DFT results

When one added atom of aluminum in CuAl (C2/m, #12) (on the Cu sublattice, displacing the host Cu, monoclinic cell with β = 125°) is calculated with r2SCAN + dilute-defect thermodynamics (remark: not checked against measurements), the effective energy of formation of the defect at low temperature, stoichiometric crystal is 0.88 eV.